At the DFT-r2SCAN level, vacancy-assisted Hf migration in WSi$_{2}$ (tungsten silicide) (I4/mmm, No. 139) (substitutional on the W site, paired with V_W) shows a Bader charge of Hf in the lowest-energy configuration of 1.21 e, a magnetic moment of the hafnium atom in the minimum-energy configuration of 0 μB, a ground-state relaxation volume of 3.4 Å^3, a closest Hf-Si contact in the lowest-energy structure of 2.63 Å and a closest Hf-W contact in the lowest-energy structure of 3.22 Å.
At the DFT-r2SCAN level, Hf migration by the vacancy mechanism in Os (P63/mmc) (on Os's site, paired with a vacancy of Os) shows a net Bader charge of the Hf atom in the transition state of 1.70 e, a magnetic moment of Hf at the transition state of 0 μB, a transition-state relaxation volume of 4.5 Å^3 and a d$_{min}$(Hf-Os) at the TS of 2.69 Å.